Computed values

gaseous AsCl2Br⁻ (doublet, anion of: bromodichloroarsine) was studied in ωB97X-D3(BJ), where its net Hirshfeld charge on the As atom equals 0.14 e, its lowest Cl Hirshfeld atomic charge equals -0.43 e, its most positive chlorine Hirshfeld atomic charge equals -0.21 e, its net Hirshfeld charge on the Br atom equals -0.50 e, its Hirshfeld spin density on As equals 0.80 and its minimum Cl atomic spin population (Hirshfeld) equals 0.06.
gaseous AsO (name: arsenic monoxide) was studied in ωB97X-D3(BJ), where its net Hirshfeld charge on the As atom equals 0.33 e, its net Hirshfeld charge on the O atom equals -0.33 e, its Hirshfeld spin density on As equals 0.77 and its Hirshfeld spin density on O equals 0.23.
Within ωB97X-D3(BJ), gaseous AsHPh⁺ (singlet, cation of: hydrido(phenyl)arsenic) is found to have a net Hirshfeld charge on the As atom of 0.54 e, a Hirshfeld charge of the monatomic H ligand on the As center of 0.03 e and a Hirshfeld charge on the phenyl ligand of 0.43 e.
gaseous AsO2Cl⁻ (doublet, anion of: chlorodioxoarsenic) was studied in ωB97X-D3(BJ), where its net Hirshfeld charge on the As atom equals 0.29 e, its Hirshfeld net atomic charge on each oxygen equals -0.48 e, its net Hirshfeld charge on the Cl atom equals -0.33 e, its Hirshfeld spin density on As equals 0.39, its integrated spin density on each O atom (Hirshfeld partitioning) equals 0.24 and its Hirshfeld spin density on Cl equals 0.12.
gaseous AsO2⁻ (singlet, anion of: arsenic dioxide) was studied in ωB97X-D3(BJ), where its net Hirshfeld charge on the As atom equals 0.10 e and its Hirshfeld net atomic charge on each oxygen equals -0.55 e.
Within ωB97X-D3(BJ), gaseous As(NH2) (name: amidoarsenic) (remark: a ground state's spin is unsure) is found to have a net Hirshfeld charge on the As atom of 0.06 e, a Hirshfeld partial charge on the amido ligand of -0.06 e, a Hirshfeld spin density on As of 1.76 and a Hirshfeld spin on NH2 of 0.24.
Within ωB97X-D3(BJ), gaseous AsHCl2 (name: dichloroarsine) is found to have a net Hirshfeld charge on the As atom of 0.29 e, a net Hirshfeld charge on the H atom of -0.01 e and a Hirshfeld net atomic charge on each chlorine of -0.14 e.
Within ωB97X-D3(BJ), gaseous AsH2(SH)⁻ (doublet, anion of: (sulfanyl)arsine) is found to have a net Hirshfeld charge on the As atom of -0.28 e, a partial charge (Hirshfeld) per terminal H on the central As of -0.07 e, a sum of Hirshfeld atomic charges over the SH fragment of -0.59 e, a Hirshfeld spin density on As of 0.63, a Hirshfeld spin density on each terminal H of the central As atom of 0.02 and a Hirshfeld spin population on the sulfanyl ligand of 0.33.
gaseous AsOBr⁺ (doublet, cation of: bromooxoarsenic) was studied in ωB97X-D3(BJ), where its net Hirshfeld charge on the As atom equals 0.78 e, its net Hirshfeld charge on the O atom equals -0.03 e, its net Hirshfeld charge on the Br atom equals 0.25 e, its Hirshfeld spin density on As equals 0.01, its Hirshfeld spin density on O equals 0.82 and its Hirshfeld spin density on Br equals 0.17.
gaseous AsMe2Ph (name: dimethyl(phenyl)arsine) was studied in ωB97X-D3(BJ), where its net Hirshfeld charge on the As atom equals 0.17 e, its net Hirshfeld charge of each methyl (CH3) ligand equals -0.05 e and its Hirshfeld charge on the phenyl ligand equals -0.08 e.
gaseous AsOBr2⁻ (singlet, anion of: dibromooxoarsenic) was studied in ωB97X-D3(BJ), where its net Hirshfeld charge on the As atom equals 0.22 e, its net Hirshfeld charge on the O atom equals -0.48 e and its Hirshfeld net atomic charge on each bromine equals -0.37 e.
Within ωB97X-D3(BJ), gaseous As(tBu)Cl2⁺ (doublet, cation of: (tert-butyl)dichloroarsine) is found to have a net Hirshfeld charge on the As atom of 0.51 e, a Hirshfeld charge q(tBu) of 0.40 e, a Hirshfeld net atomic charge on each chlorine of 0.04 e, a Hirshfeld spin density on As of 0.49, a Hirshfeld spin population on the tert-butyl ligand of 0.30 and an integrated spin density on each Cl atom (Hirshfeld partitioning) of 0.10.
Within ωB97X-D3(BJ), gaseous AsS2 (name: arsenic disulfide) is found to have a net Hirshfeld charge on the As atom of 0.30 e, a Hirshfeld net atomic charge on each sulfur of -0.15 e, a Hirshfeld spin density on As of 0.34 and an integrated spin density on each S atom (Hirshfeld partitioning) of 0.33.
gaseous AsHBr2⁺ (doublet, cation of: dibromoarsine) was studied in ωB97X-D3(BJ), where its net Hirshfeld charge on the As atom equals 0.50 e, its net Hirshfeld charge on the H atom equals 0.10 e, its Hirshfeld net atomic charge on each bromine equals 0.20 e, its Hirshfeld spin density on As equals 0.52, its Hirshfeld spin density on H equals 0.08 and its integrated spin density on each Br atom (Hirshfeld partitioning) equals 0.20.
Within ωB97X-D3(BJ), gaseous AsO2H⁺ (doublet, cation of: hydridodioxoarsenic) is found to have a net Hirshfeld charge on the As atom of 0.94 e, a lowest O Hirshfeld atomic charge of -0.16 e, a most positive oxygen Hirshfeld atomic charge of 0.05 e, a net Hirshfeld charge on the H atom of 0.17 e, a Hirshfeld spin density on As of 0.04 and a minimum O atomic spin population (Hirshfeld) of 0.02.
Within ωB97X-D3(BJ), gaseous AsH⁺ (doublet, cation of: arsenic monohydride) is found to have a net Hirshfeld charge on the As atom of 0.93 e, a net Hirshfeld charge on the H atom of 0.07 e, a Hirshfeld spin density on As of 0.98 and a Hirshfeld spin density on H of 0.02.
Within ωB97X-D3(BJ), gaseous AsO2F⁻ (doublet, anion of: fluorodioxoarsenic) is found to have a net Hirshfeld charge on the As atom of 0.29 e, a Hirshfeld net atomic charge on each oxygen of -0.50 e, a net Hirshfeld charge on the F atom of -0.29 e, a Hirshfeld spin density on As of 0.43, an integrated spin density on each O atom (Hirshfeld partitioning) of 0.25 and a Hirshfeld spin density on F of 0.06.
gaseous AsF3⁺ (doublet, cation of: arsenic trifluoride) was studied in ωB97X-D3(BJ), where its net Hirshfeld charge on the As atom equals 1.04 e, its Hirshfeld net atomic charge on each fluorine equals -0.01 e, its Hirshfeld spin density on As equals 0.57 and its integrated spin density on each F atom (Hirshfeld partitioning) equals 0.14.
Within ωB97X-D3(BJ), gaseous AsH2(NEtMe) (name: (ethylmethylamino)arsine) is found to have a net Hirshfeld charge on the As atom of 0.16 e, a minimum Hirshfeld atomic charge among terminal H atoms on the central As of -0.04 e, a maximum Hirshfeld charge q of an individual terminal H on the central As atom of -0.02 e and a NMeEt ligand charge (Hirshfeld) of -0.09 e.
Within ωB97X-D3(BJ), gaseous AsOF3 (name: trifluorooxoarsenic) is found to have a net Hirshfeld charge on the As atom of 0.75 e, a net Hirshfeld charge on the O atom of -0.36 e and a Hirshfeld net atomic charge on each fluorine of -0.13 e.
Within ωB97X-D3(BJ), gaseous As(NMe2)2⁻ (singlet, anion of: bis(dimethylamido)arsenic) is found to have a net Hirshfeld charge on the As atom of -0.25 e and a Hirshfeld charge q(NMe2) of each dimethylamido ligand of -0.38 e.
Within ωB97X-D3(BJ), gaseous AsF2Br (name: bromodifluoroarsine) is found to have a net Hirshfeld charge on the As atom of 0.48 e, a Hirshfeld net atomic charge on each fluorine of -0.19 e and a net Hirshfeld charge on the Br atom of -0.10 e.
gaseous AsO⁺ (singlet, cation of: arsenic monoxide) was studied in ωB97X-D3(BJ), where its net Hirshfeld charge on the As atom equals 1.11 e and its net Hirshfeld charge on the O atom equals -0.11 e.
Within ωB97X-D3(BJ), gaseous AsHF2⁺ (doublet, cation of: difluoroarsine) is found to have a net Hirshfeld charge on the As atom of 0.93 e, a net Hirshfeld charge on the H atom of 0.16 e, a Hirshfeld net atomic charge on each fluorine of -0.04 e, a Hirshfeld spin density on As of 0.63, a Hirshfeld spin density on H of 0.16 and an integrated spin density on each F atom (Hirshfeld partitioning) of 0.10.